Calculated properties

crystal	space group	case	theory	remark	result
Ni<sub>0.25</sub>Zn<sub>0.75</sub>O	P6<sub>3</sub>mc	chemically disordered alloy	r2SCAN	-	mixing energy 74.8 meV/atom; symmetric Margules parameter W 0.798 eV per shared site; theoretical density 5.66 g/cm^3; relative volume of mixing ΔV<sub>mix</sub>/V<sub>Vegard</sub> 5.2 %
niobium trisulphide	P2<sub>1</sub>/c	Br substitutional on S (Br<sub>S</sub>), 4e site, x = 0.13, y = 0.07, z = 0.92, in the growth limit that most favours the defect	r²SCAN+rVV10 with HSE06 band edges	-	E<sub>form</sub> at the VBM (q = +1) 1.21 eV; E<sub>form</sub> at the VBM (q = 0) 1.62 eV; E<sub>form</sub> at the VBM (q = -1) 2.29 eV
cuprite (red copper oxide)	-	vacancy–Cl complex (V<sub>O</sub>–Cl<sub>O</sub>)	HSE06	the host may rearrange around Cl_O(-1)	binding energy of the complex for Cl<sub>O</sub><sup>1-</sup> + V<sub>O</sub><sup>0</sup> -> (Cl<sub>O</sub>–V<sub>O</sub>)<sup>1-</sup> (positive means attraction) 0.31 eV
ZnBeTe<sub>2</sub>(100) slab	Pmn2<sub>1</sub>	terminated by ZnBeTe<sub>2</sub> over ZnBeTe<sub>2</sub>	r²SCAN+rVV10	-	lowest empty surface level below the bottom of the conduction band 0.13 eV; azimuthally averaged tensile surface stress 0.4 N/m
MoCr<sub>2</sub>MnAl<sub>2</sub>(001) slab	P4mm	terminated by Al over Mn and, on the other side, terminated by Cr over Cr and Al	r2SCAN	-	γ<sub>avg</sub> 1.89 J/m^2; average of the principal surface stresses (mean of both faces, tension positive) 1.7 N/m
In<sub>2</sub>(CN<sub>2</sub>)<sub>3</sub>	R-3c	O substitutional on N (O<sub>N</sub>), at the chemical potentials of the host's decomposition phases	r²SCAN with HSE06 band edges	further charges may be stable	E<sub>form</sub> at the VBM (q = +1) -0.68 eV; E<sub>form</sub> at the VBM (q = -1) 5.53 eV
Cu<sub>2</sub>BeGeTe<sub>4</sub>(110) slab	I-4	terminated by CuBeTe<sub>2</sub> over CuGeTe<sub>2</sub>, from the bulk band edges	r²SCAN+rVV10	-	electron affinity 5.08 eV
caesium peroxide	Immm	H interstitial (H<sub>i</sub>), at the chemical potential limit most favorable to the defect	r²SCAN+rVV10 with HSE06 band edges	further charges may be stable	defect formation energy at mid-gap 0.41 eV
Rb3Tl2I5	C2/m	interstitial Tl	r²SCAN+rVV10 with HSE06 band edges	-	number of unpaired spins in charge state +1 0.00; number of unpaired spins in charge state 0 1; number of unpaired spins in charge state -1 0.00
Ba<sub>2</sub>Mn<sub>2</sub>OSe<sub>2</sub>F<sub>2</sub>(103) slab	I4/mmm	terminated by half a plane of MnO over Se	r2SCAN	-	outward displacement of the outermost Mn atoms relative to the slab centre -0.37 angstrom; outward displacement of the outermost O atoms relative to the slab centre -0.39 angstrom
B1 magnesium monoxide	-	B–B complex (B<sub>Mg</sub>–B<sub>Mg</sub>)	r2SCAN	-	transition level (2+/0) above E<sub>v</sub> 2.89 eV; acceptor level (0/1-) above E<sub>v</sub> 5.41 eV
Rb<sub>2</sub>Cu<sub>2</sub>TiS<sub>4</sub>	P4<sub>2</sub>/mcm	Ti antisite on the Cu site (Ti<sub>Cu</sub>)	HSE06	-	donor level (1+/0) above E<sub>v</sub> 1.47 eV; donor level (1+/0) below E<sub>c</sub> 1.17 eV; acceptor level (0/1-) above E<sub>v</sub> 2.60 eV; acceptor level (0/1-) below E<sub>c</sub> 0.04 eV